formula & symmetry & functional & quadrupole coupling size (Au) [MHz] & highest NQR line (Au) [MHz] \\
\hline
La8CoAu2 & C2/m & r²SCAN & 272 & 142 \\